Task: estimate the LDA result for Sn5Pb3O12 [P1, triclinic] (remark: doubtful: it includes the strain energy of another functional's geometry).
Answer: energy of mixing from Pb2O3 and Sn2O3 in the P21/c structure 57.64 meV/atom